Ga₂B₂NAs₃ (space group Amm2, #38) by rSCAN (remark: doubtful: it includes the strain energy of another functional's geometry) → formation energy from the elements 0.1 eV/atom
FeTaB₂ (space group Pnma, #62) by PET-OMat-S (machine-learned potential) → formation energy from the elements -0.6 eV/atom
Sr₂S₃ (space group P1̄, #2) by HSE06 hybrid DFT → formation energy from the elements -1.7 eV/atom
Au8Bi2Sb (space group C2/m) by PET-MAD-S 1.6 (machine-learned potential) → formation energy from the elements 0.1 eV/atom